First-principles data

## YCu3Ge (space group P4mm)
HSE06 results
volume: 16.7 Å³/atom

## magnesium acetylide (space group No. 136)
PBEsol results
volume: 12.6 Å³/atom